Calculated properties

PBEsol+D3(BJ) run on LiO2Cl [P42/ncm], sheet, 3 layers finished: hole conductivity effective mass (directional harmonic mean) = 3.304 m₀
PET-OMat-S (machine-learned potential) run on Pb2FeBiO6 [C2/m, no. 12], (0 1 0) facet, 5.7 Å film (remark: not the ground state) finished: specific surface energy = 0.67 J/m²
DFT-HSE06 run on YAgSe2 [P-3m1], (11-20) surface, 12.1 Å film finished: specific surface energy = 0.58 J/m²
DFT-r2SCAN run on GaAlB2As4 [Amm2], Zn substituting for Ga, 1 in 4 finished: computed widest gap in the density of states around E_F = 0.573 eV, computed electronic gap between occupied and empty levels = 0.000 eV
HSEsol run on La3PSe2 [Immm, no. 71], (0 0 1) facet, 12.8 Å film (remark: doubtful: it includes the strain energy of another functional's geometry) finished: specific surface energy = 0.83 J/m²
HSE03 run on K2Sn2S5 [C2/c], As substituting for S (site 1 of 3), 1 in 20 (remark: doubtful) finished: computed widest gap in the density of states around E_F = 1.283 eV; vs lab value: undoped K2Sn2S5 (monoclinic, C2/c): band gap = 2.36 eV
DFT-PBEsol run on Ba2UZnO6 [Fm-3m, no. 225], neutral O-site vacancy (V_{O}), 40-atom cell (remark: doubtful) finished: maximum site-projected spin moment = 0.547 μB
SG4 run on Sn2GeSi [Ama2, no. 40], (0 1 0) facet, 12.1 Å film, hydrogen-capped finished: ionization potential = 4.16 eV